Computed values

lanthanum magnesium zinc nitride (La2MgZnN) in #123, at 1.5 GPa / HISS / lowest zone-center optical phonon frequency (negative if imaginary): -104.7 1/cm